DFT results

According to r2SCAN meta-GGA, an O atom (bonded to 1 In, 1 Ga and 2 Zn; 3.98 Å from the defect) at interstitial H (charge -1; as a hydroxyl; nearest metals Ga at 2.6 Å, Zn at 2.6 Å, Ga at 2.7 Å, Zn at 2.7 Å and In at 3.0 Å) in InGaZnO₄ (amorphous, quench rate = 270 K/ps) (remark: not checked against measurements; a learned potential made the glass; it may ionize in a larger cell; metals trap two of the electrons, and in HSE06 such forms are almost never as stable as charge +1; includes a lasting rearrangement of the glass; without the cell's charged background, about 0.2 eV higher per unit of positive charge; with the core hole its sign may differ) has a ΔE_B(O 1s, initial state) with respect to the pristine-film O average of 0.91 eV and an initial-state contribution to the O 1s binding energy shift, referenced to the same atom with no defect present of 0.55 eV.